First-principles data

Bi2SiSe4 (R3m)
functional: r2SCAN+rVV10
formation enthalpy: -0.2 eV per atom

body-centered tetragonal indium
functional: r2SCAN
electrical resistivity due to phonon scattering at room temperature in the direction of highest conductivity (r²SCAN plus any spin-orbit coupling correction): 9.99 μΩ·cm

CaGaGeH (P3m1)
functional: Boltzmann equation in r2SCAN+rVV10
off-diagonal share of the lattice thermal conductivity at room temperature from r2SCAN Boltzmann transport: 1.52 %
max-to-min anisotropy ratio of the phonon thermal conductivity at room temperature from r²SCAN BTE calculations: 1.60
minimum over directions of the lattice thermal conductivity κl at room temperature from r2SCAN Boltzmann transport: 4.32 W/(m·K)
r2SCAN Boltzmann-equation mean phonon linewidth relative to frequency at room temperature: 1.28 %
average κL at room temperature (BTE, r2SCAN): 6.04 W/(m·K)
r²SCAN+rVV10 κl,avg at room temperature and grain size d = 20 nm: 2.88 W/(m·K)

Ba3Ti2O7 (Fmm2)
functional: harmonic phonons in HSE06 (as a correction to r2SCAN's)
one-dimensional root-mean-square displacement of titanium at 298 K (HSE06): 0.067 Å
mean vibration frequency ⟨ω⟩ of titanium atoms at the HSE06 level: 310 cm⁻¹

Mg2Nb2O7 (C2/m)
functional: HSE06
theoretical electronic band gap: 5.0 eV

Hf3InO (Cmcm)
functional: r2SCAN
bulk modulus B: 140 GPa

stannite CuInS4Zn2
functional: PBEsol, with the gap widened to HSE06's
optical dielectric constant ε∞ with the gap opened to match HSE06: 6.2
static dielectric constant ε0 with a scissor correction to the HSE06 gap: 9.1

Ge8NiSc4 (Pmm2)
functional: PBEsol
D_calc: 6.06 g cm⁻³
ΔE vs. competing phases: 20 meV per atom
DOS(EF): 0.31 per eV per atom

HLa2Pd6 (Fm-3m), (110) slab
functional: r2SCAN
work function: 3.4 eV

Fe2CrAl (Fm-3m)
functional: Meep, on r2SCAN
wire-grid polarisation extinction ratio for 248 nm light: 24.1 dB
WGP transmission T (λ = 248 nm): 46 %

Sc4SiTe3 (P2/c)
functional: HSE06 with spin-orbit coupling
ΔkW of the Weyl points nearest EF (HSE06): 0.00 Å⁻¹
log10 conduction-band electron density (cm⁻³, HSE06, T = 300 K): 21.29

InSnTe2 (R-3m), (11-26) surface
functional: r2SCAN+rVV10
work function: 4.4 eV